Formula, Case, Method, Remark, "Rh 3d5/2 BE (vs. EF, one-point calibration to experiment) [eV]", EB(Rh 3d5/2) − EB(substrate Rh 3d5/2) [eV]
clean (111) surface of rhodium, "surface Rh atom (bonded to 9 Rh, and to C of the adsorbate; 0.1 Å above the adsorbate-free surface's top heavy atom; one of 5 alike) beside the adsorbed product of the step Ru(dmbd)(CO)3 → Ru(dmbd)(CO)2* + CO* (dmbd = 2,3-dimethylbutadiene), surface coverage 1.01 nm⁻²", PBEsol ΔSCF on r²SCAN+rVV10 geometries, "its lab check passed, but had no case like this; the product may have lower forms", 306.90, -0.32